DFT results

Ca4Po3Te (space group Pm-3m)
functional: DD-PBE0
calculated band gap: 2.3 eV

Ta3Nb3As3SbP2 (space group C2, #5)
functional: r²SCAN+SOC
calculated band gap: 0.0 eV

CaInAlSe4 (space group I-4, #82)
functional: HSE
calculated band gap: 3.3 eV

BiSnSbTe4 (space group R3m)
functional: HSE
calculated band gap: 0.7 eV

CaPd2PGe (space group I4mm, #107)
functional: HISS
calculated band gap: 0.0 eV

K3NaCl4 (space group Cmmm, #65)
functional: r²SCAN+D4
calculated band gap: 5.8 eV

KRhS2 (space group P-3m1, #164)
functional: DD-r²SCANH
calculated band gap: 2.1 eV

Zr2TiZn (space group P42/mmc)
functional: r²SCAN+SOC
calculated band gap: 0.0 eV

MgSr2Zn (space group P4/mmm, #123)
functional: r²SCAN
calculated band gap: 0.0 eV

Bi4Se3O4 (space group Amm2, #38)
functional: DD-RSH-CAM
calculated band gap: 1.2 eV

MgHgSe2 (space group P-4m2, #115), +1.2% biaxial strain in the (001) plane
functional: HSE
calculated band gap: 1.5 eV

cubic lanthanum aluminium oxide
functional: HSE
calculated band gap: 4.9 eV
expt.: LaAlO3 (perovskite): band gap 5.6 eV (d-state bandgap)

InGa2AlAs4 (space group Pmm2, #25), +1.6% biaxial strain in the (001) plane, other dimensions held
functional: r²SCAN
calculated band gap: 0.8 eV

TiAu2 (space group I4/mmm, #139), -1.2% biaxial strain in the (100) plane
functional: DFT-LDA
calculated band gap: 0.0 eV

TiPt4Al3 (space group P4/mmm, #123)
functional: HSE
calculated band gap: 0.0 eV

InAlN2 (space group I-42d, #122), -1% uniaxial strain along [001]
functional: r²SCAN+rVV10
calculated band gap: 1.8 eV
expt.: Al0.5In0.5N (alloy, wurtzite, P63mc): optical gap 2.56 eV (film, sputtered on sapphire, degenerate n-type 10^20-10^21 cm-3, Burstein-Moss shifted)